Calculated properties

amorphous form of InGaZnO4, O atom (neighbours Ga at 1.91 Å (which has 5 O), In at 2.11 Å (5 O), In at 2.15 Å (6 O); 2.41 Å from the defect) at an O vacancy (charge 0; the missing O was bonded to 1 In and 3 Ga; nearest metals Ga at 1.8 Å, Ga at 2.3 Å, Ga at 2.3 Å, In at 2.4 Å and Ga at 3.6 Å), broadening of 1 eV, energy axis shifted so the ZnO peak matches experiment | r2SCAN with half a core hole (remark: not checked against measurements; a learned potential made the glass; it may ionize in a larger cell) | O K-edge absorption cross section at the 1st of 5 peaks 0.91 Mb | σ_abs at O K-edge peak 2 of 5 0.87 Mb | σ_peak (O K-edge XAS, peak 3 of 5) 0.93 Mb | maximum cross-section of the 4th of 5 peaks in the O K-edge absorption spectrum 0.70 Mb | maximum cross-section of the 5th of 5 peaks in the O K-edge absorption spectrum 0.42 Mb